When CH3CH2I adsorbed on Ru(0001) is calculated with rev-vdW-DF2, the smallest bond length between I of the adsorbate and Ru of the surface is 2.69 Å, the intramolecular C–H bond length of the adsorbed species is 1.10 Å, the d(C–C) in the adsorbate is 1.50 Å and the intramolecular C–I bond length of the adsorbed species is 2.28 Å.
When SiI3/RuSi(110) (CsCl-type, Ru/Si-terminated) is calculated with rev-vdW-DF2, the smallest bond length between I of the adsorbate and Ru of the surface is 2.80 Å, the smallest bond length between Si of the adsorbate and Ru of the surface is 2.32 Å and the d_max(I-Si) within the adsorbate is 2.76 Å.
When HI adsorbed on bare RuAl(110) (coverage 1.00 per nm², intact) is calculated with RPBE (remark: at best metastable, as a reacted form is lower in r2SCAN+rVV10), the shortest I_ads–Ru_surf bond distance is 2.80 Å.